Calculated properties

Calculations on an O atom (bonded to 2 Ga and 1 Zn at 1.81 to 1.93 Å) in low-density a-InGaZnO₄ model with ρ = 4.75 g·cm⁻³ (pristine structure from quench run 4) with r2SCAN with semicore states (remark: such values missed their lab check; a learned potential made the glass) yield a C_Q(¹⁷O) of 4.35 MHz.